{"formula": "LaMnSbO₆", "sg": "P312, No. 149", "case": "-1% biaxial strain in the (10-10) plane", "xc": "DFT (r2SCAN)", "remark": "without LO-TO splitting", "maximum zone-center phonon frequency (no LO-TO splitting) [1/cm]": 700}